Computed values

We ran PET-OMat-S (machine-learned potential) on CuHfZr2 (space group P4/mmm, no. 123) (+0.8% biaxial strain in the (001) plane) and found that its volume per atom is 20.2 A^3/atom.

We ran DFT-HSE06 on AlGaPd (space group P-6m2, no. 187) and found that its lowest zone-center optical phonon frequency (negative if imaginary) is 33.68 cm⁻¹.